Simulation summary

crystal & space group & system & theory & V/N [Å³ per atom] \\
\hline
GeSi$_2$C$_3$ & Cm, No. 8 & under biaxial strain of +2% in the (001) plane & PBEsol & 11.6 \\